Formula; Space group; Case; lab value; Functional; Result
CaZnF4; I41/a; -; -; DFT (r2SCAN); "mass per unit volume 3.97 g/cm^3; energy relative to competing phases 13 meV/atom; E_coh per atom 4.58 eV per atom"
CaMgZnN2 (calcium magnesium zinc nitride); P3m1; -; -; DFT (r2SCAN); "mass per unit volume 4.16 g/cm^3; energy relative to competing phases -8 meV/atom; E_coh per atom 3.76 eV per atom"
CaHSeI; P63mc; -; -; r²SCAN+rVV10; "mass per unit volume 3.53 g/cm^3; energy relative to competing phases 40 meV/atom; E_coh per atom 3.42 eV per atom"
LiLaAsH; P-6m2; -; -; DFT (r2SCAN); "mass per unit volume 5.47 g/cm^3; E_coh per atom 3.89 eV per atom"
CuSi3P4; Pmm2; -; -; DFT (r2SCAN); "mass per unit volume 3.15 g/cm^3; E_coh per atom 4.07 eV per atom; total DOS at the Fermi energy 0.191 per eV per atom"
Ge4Te3I2; Cm; -; -; r²SCAN+rVV10; "mass per unit volume 5.72 g/cm^3; energy relative to competing phases 17 meV/atom; E_coh per atom 3.08 eV per atom"
Li2Ta3S6; C2/m; no spin; -; optB86b-vdW; "mass per unit volume 6.72 g/cm^3; total DOS at the Fermi energy 0.293 per eV per atom"
Na4MgBi2 intermetallic; R3m; -; -; r²SCAN+rVV10; "mass per unit volume 4.50 g/cm^3; energy relative to competing phases 51 meV/atom; E_coh per atom 2.09 eV per atom; total DOS at the Fermi energy 0.00 per eV per atom"
Cs2HgMnCl6; Fm-3m; -; -; r²SCAN+U+rVV10; "mass per unit volume 4.38 g/cm^3; energy relative to competing phases 7 meV/atom"
K2Ag2SnTe4 (potassium silver tin telluride); Fmm2; -; K2Ag2SnTe4 (tetragonal): density = 5.417 g/cm³ (single crystal, calculated from X-ray cell); r²SCAN+rVV10; "mass per unit volume 5.39 g/cm^3; energy relative to competing phases 1 meV/atom; E_coh per atom 3.00 eV per atom"
SrCdSi2O6; C2/c; -; -; DFT (r2SCAN); "mass per unit volume 4.60 g/cm^3; energy relative to competing phases 15 meV/atom; E_coh per atom 5.73 eV per atom"
YRhGeH2; P63/mmc; -; -; DFT (r2SCAN); "mass per unit volume 6.94 g/cm^3; energy relative to competing phases 35 meV/atom; E_coh per atom 4.36 eV per atom; total DOS at the Fermi energy 0.48 per eV per atom"
RuZn3 intermetallic; P63/mmc; -; -; DFT (r2SCAN); "mass per unit volume 9.21 g/cm^3; energy relative to competing phases 39 meV/atom; E_coh per atom 2.81 eV per atom; total DOS at the Fermi energy 0.39 per eV per atom"
TaNb2MoCo2 intermetallic; Fmm2; -; -; DFT (r2SCAN); "mass per unit volume 10.74 g/cm^3; energy relative to competing phases 82 meV/atom; E_coh per atom 6.06 eV per atom; total DOS at the Fermi energy 0.83 per eV per atom"
Li6Zr4S11; C2/m; -; -; DFT (r2SCAN); "mass per unit volume 3.15 g/cm^3; energy relative to competing phases 34 meV/atom; E_coh per atom 4.79 eV per atom"
N3S3Cl3; R3m; -; N3S3Cl3 (phase not stated): density = 2.09 g/cm³; r²SCAN+D4; "mass per unit volume 2.08 g/cm^3; energy relative to competing phases 398 meV/atom"
Bi2SnTe2 (bismuth tin telluride); R-3m; -; -; DFT (r2SCAN); "mass per unit volume 7.84 g/cm^3; energy relative to competing phases 96 meV/atom; E_coh per atom 2.58 eV per atom; total DOS at the Fermi energy 0.42 per eV per atom"
CaTaN2 (calcium tantalum nitride); P63/mmc; -; -; DFT (PBEsol); "mass per unit volume 8.77 g/cm^3; total DOS at the Fermi energy 0.33 per eV per atom"
Zr2SnO5 (zirconium tin oxide); P21/c; -; -; DFT (r2SCAN); "mass per unit volume 5.32 g/cm^3; energy relative to competing phases 63 meV/atom; E_coh per atom 6.70 eV per atom"
Rb2(IO3)(NO3); Pc; -; -; r²SCAN+rVV10; "mass per unit volume 4.02 g/cm^3; E_coh per atom 3.57 eV per atom"
YTiSi3; P63/mmc; -; -; DFT (r2SCAN); "mass per unit volume 4.06 g/cm^3; energy relative to competing phases 73 meV/atom; E_coh per atom 5.20 eV per atom; total DOS at the Fermi energy 0.25 per eV per atom"
KZnSb; P63/mmc; -; -; r²SCAN+rVV10; "mass per unit volume 4.12 g/cm^3; energy relative to competing phases -99 meV/atom; E_coh per atom 2.30 eV per atom"
K2NiP; P-6m2; -; -; DFT (r2SCAN); "mass per unit volume 2.47 g/cm^3; E_coh per atom 2.79 eV per atom; total DOS at the Fermi energy 0.32 per eV per atom"
Cd(OH)Br; P63mc; -; -; r²SCAN+rVV10; "mass per unit volume 5.43 g/cm^3; energy relative to competing phases -5 meV/atom; E_coh per atom 3.16 eV per atom"